First-principles data

Formula & Space group & System & Functional & κL along a in a single 100 nm grain [W/m·K] & Single-grain lattice thermal conductivity κl (b axis, 100 nm grain) [W/m·K] & Single-grain lattice thermal conductivity κl (c axis, 100 nm grain) [W/m·K] \\
\hline
O7Si2Yb2 & #12 & absolute temperature 300 K & r2SCAN & 6.1 & 3.4 & 4.6 \\
CrErO6Te & #163 & absolute temperature 600 K & r2SCAN+U & 4.7 & 4.7 & 3.8 \\